Task: estimate the rev-vdW-DF2 result for the reaction CH3CHCHC(CH3)O* → CH3CCHC(CH3)O* + H* on Al-terminated Ni2Al3(10-11) (remark: not checked against measurements).
Answer: reaction energy at infinite separation of the adsorbed species 0.42 eV

Q: What does optB88-vdW//rev-vdW-DF2 give for the reaction CHCCHCHCC* → CCCHCHCC* + H* on Rh(100) (remark: not checked against measurements)?
A: The reaction energy at infinite separation of the adsorbed species is 0.17 eV.

Q: What does RPBE//rev-vdW-DF2 give for the surface step SiCl* + H* → HCl* + Si* over Co/Si-terminated CoSi2(110) (remark: not checked against measurements)?
A: The reaction energy at infinite separation of the adsorbed species is 1.52 eV.

Q: What does rev-vdW-DF2 give for H–N bond scission in adsorbed NH to give adatoms on Ru(10-15) precovered with NH at 8.9 nm⁻² (1.35 nm² cell) (remark: not checked against measurements; the layer rearranges into a higher form than its reference, and a lower one may exist)?
A: The reaction energy at infinite separation of the adsorbed species is 0.00 eV.

Task: estimate the rev-vdW-DF2 result for the surface reaction H2O2(ads) → 2 OH(ads) on Ir(111) with PF3 preadsorbed at a coverage of 2.9 nm⁻² (1.03 nm² cell) (remark: not checked against measurements).
Answer: reaction energy at infinite separation of the adsorbed species -2.33 eV

Task: estimate the rev-vdW-DF2 result for dissociation of adsorbed Al(CH3)2Br into Al(CH3)2* and Br* on Al-terminated ZrAl3(110) (D0₂₃ structure) (remark: this method puts whole depositions too far uphill).
Answer: reaction energy at infinite separation of the adsorbed species -0.03 eV

Task: estimate the optB88-vdW//rev-vdW-DF2 result for the reaction Ru(Cp)* + H* → Ru* + CpH* on Al/Ru-terminated RuAl(110) (remark: this method puts whole depositions too far uphill).
Answer: reaction energy at infinite separation of the adsorbed species 1.22 eV

Task: estimate the r2SCAN+rVV10 result for the reaction O-AlMe(OiPr)* + OH → O-Al(OiPr)(CH2)* + H2O (hydrogen abstraction by a radical; following O-H* + AlMe2(OiPr) → O-AlMe(OiPr)* + CH4; the grafted Al is bonded to one O and one OH of the surface) on hydroxylated α-cristobalite SiO2(101) (single silanols, 4.9 OH/nm²) (1.63 nm² cell) (remark: not checked against measurements).
Answer: reaction energy with reactants and products at infinite separation -0.80 eV, energy change on going from infinitely separated reactants to surface-bound products, before any desorb -1.77 eV and gaseous product desorption energy 0.97 eV

Task: estimate the optB88-vdW//rev-vdW-DF2 result for HI(ads) → H(ads) + I(ads) on Mo(321) with 6.3 I atoms per nm² preadsorbed (1.11 nm² cell) (remark: not checked against measurements; an adsorbed state may be short-lived).
Answer: reaction energy at infinite separation of the adsorbed species -1.82 eV

Q: What does optB88-vdW//rev-vdW-DF2 give for the reaction SiI2OCH3* → SiIOCH3* + I* on Si-terminated HfSi(210) (axes b < c < a) (remark: not checked against measurements)?
A: The reaction energy at infinite separation of the adsorbed species is -0.24 eV.

Task: estimate the r2SCAN+rVV10//rev-vdW-DF2 result for the dissociation of adsorbed HfNI3 into adsorbed HfNI2 and I on the Hf/N-terminated HfN(100) surface (remark: this method puts whole depositions too far uphill).
Answer: reaction energy at infinite separation of the adsorbed species 0.19 eV

Q: What does HSE06-D3(BJ)//r2SCAN+rVV10 give for the etch step (*Ge)2(*GeBr)GeBr + F(g) → (*Ge)2GeBrF + *GeBr• (F• breaking the Ge-Ge dimer bond) on mono-Br-terminated Ge(100)-(2×1) (one Br bonded to each dimer atom) (1.28 nm² cell) (remark: not checked against measurements)?
A: The ΔE_rxn (separated reactants → product) is -2.56 eV and the reaction energy from the separated reactants to the product, at the best site found is -2.98 eV.

Task: estimate the optB88-vdW//rev-vdW-DF2 result for the reaction Al(hfac)(CH3)* → Al(hfac)* + CH3* on Al/Cu-terminated η2-CuAl(001) (axes b < c < a) (hfac: hexafluoroacetylacetonate) (remark: this method puts whole depositions too far uphill).
Answer: reaction energy at infinite separation of the adsorbed species 0.64 eV

Q: What does r2SCAN+rVV10//rev-vdW-DF2 give for the dissociation of CO2* into CO* and O* on the Si-terminated (112) surface of tetragonal WSi2 precovered with 12.9 O atoms/nm² (1.24 nm² cell) (remark: not checked against measurements; the surface itself rearranges; the layer rearranges into a higher form than its reference, and a lower one may exist; may include a further rebuilding of the surface)?
A: The reaction energy at infinite separation of the adsorbed species is -0.58 eV.

Q: What does r2SCAN+rVV10 give for the etch step (*Si)SiF3 → *SiF + SiF2(g) (SiF2 leaving; once the site has reacted with 2 HF) on (110)-oriented silicon in which every top surface atom carries one H atom (1.25 nm² cell) (remark: this method missed its lab check on desorption; may include the relief of strain in an etched pit)?
A: The ΔE for the reaction giving separated products is 1.09 eV and the desorption energy of the gas-phase product is 0.31 eV.

Q: What does RPBE//rev-vdW-DF2 give for SiH3CH3* → CH3* + SiH3* on the (111) face of NiSi, Ni/Si-terminated, with 1.9 Cp nm⁻² preadsorbed (1.54 nm² cell) (remark: not checked against measurements; an adsorbed state may be short-lived)?
A: The reaction energy at infinite separation of the adsorbed species is -1.07 eV.

Q: What does r2SCAN+rVV10//rev-vdW-DF2 give for the reaction Cu(Cp)* + H* → Cu* + CpH* on Al/Cu-terminated θ-CuAl2(101) (remark: this method puts whole depositions too far uphill)?
A: The reaction energy at infinite separation of the adsorbed species is 0.62 eV.

Q: What does r2SCAN+rVV10 give for the reaction La-O + CH3OH → La-OCH3 + H-O of one molecule with one La-O bond in amorphous LaAlO3 network (mean over 3 typical bonds) (remark: this method missed its lab check on reaction energies; a learned potential made the glass; the search is unsure in glasses with a metal; many such bonds gave no path; at some sites the attacked bond doesn't fully break; at some sites it includes a lasting rearrangement of the glass)?
A: The reaction energy ΔE referenced to the isolated molecule and the bare glass, negative if favorable is 1.56 eV.

Q: What does r2SCAN+rVV10//rev-vdW-DF2 give for cleavage of SiH3CH3* into SiH2CH3* + H* on a NiSi2(111) slab terminated by Si and pre-covered by 5.2 CH2CHCH2 per nm² (1.15 nm² cell) (remark: not checked against measurements; the surface itself rearranges; the layer has a lower arrangement that the search missed; the search may have missed a lower arrangement of the layer)?
A: The reaction energy at infinite separation of the adsorbed species is -0.73 eV.

Task: estimate the RPBE//rev-vdW-DF2 result for AlH(CH3)2* → AlH(CH3)* + CH3* on Cl-precovered (7.5 nm⁻²) Al/Ni-terminated NiAl(110) (0.94 nm² cell) (remark: this method puts whole depositions too far uphill; the layer rearranges into a higher form than its reference, and a lower one may exist).
Answer: reaction energy at infinite separation of the adsorbed species -0.44 eV